First-principles data

With PBEsol, we obtain for the Sn₂Ni₃Zr₂(11-20) surface (No. 160) (d_slab = 8.7 Å) a work function of 4.1 eV.
With r2SCAN, we obtain for the AgCoTi₄(101) surface (No. 123) (d_slab = 11.3 Å) a work function of 3.4 eV.
Calculations on the Ca₂O₂Cl₃(010) surface (No. 12) (d_slab = 10.0 Å) with HSE06 yield a work function of 6.2 eV.
With r2SCAN+SOC, we obtain for the PdNb₄Ta₅(110) surface (No. 123) (d_slab = 9.3 Å) a work function of 4.6 eV.